Calculated properties

| Formula | Symmetry | Case | Functional | Remark | Highest-frequency Γ mode without LO–TO splitting [cm⁻¹] |
|---|---|---|---|---|---|
| InAl3Ga2N6 | Cm | +3% biaxial strain in (001), no Poisson relaxation | DFT (r2SCAN) | without LO-TO splitting | 694 |